[hybrid DFT (HSE06)] β-trisilicon tetranitride, Ge substitutional on N, on the N site with 3 Si neighbours at a mean 1.73 Å, net spin 1 μB at charge 0 and 0 μB at charge -1, in a metastable form at charge -1 (remark: one charge is never the lowest (negative U); such values missed their lab check): reorganisation energy λ for q = 0, starting at the q = -1 equilibrium geometry = 0.72 eV, SHR in charge state 0, from the geometry of charge state -1 = 9.1, effective harmonic phonon energy of the q = 0 potential energy curve in the 0/-1 configuration coordinate diagram = 69 meV, reorganisation energy λ for q = -1, starting at the q = 0 equilibrium geometry = 0.73 eV, SHR in charge state -1, from the geometry of charge state 0 = 9.1, effective harmonic phonon energy of the q = -1 potential energy curve in the 0/-1 configuration coordinate diagram = 70 meV
[HISS] O vacancy near the amorphous HfO₂/amorphous InGaZnO₄ interface, 0.0 Å into the amorphous HfO2 from interface 1, total charge +1, reaction: H in the O vacancy → the vacancy + H on a nearby anion (remark: one path at one site in one model; an end point may not be fully relaxed; may include a change elsewhere in the stack; more than one step, with one saddle converged; the path dips below its start; not checked against measurements): forward activation energy = 1.45 eV
[r2SCAN-D4//PBE0-D3(BJ)] gas-phase reaction Al(CH3)ClI → AlClI + CH3 (remark: not checked against measurements): reaction enthalpy at 298 K = 313.9 kJ/mol
[rev-vdW-DF2] atomic N on the stepped Mo(321) surface, 1.8 N atoms/nm², most stable site: largest host-lattice atomic displacement u_max = 0.28 angstrom, energy penalty for host lattice deformation = 0.48 eV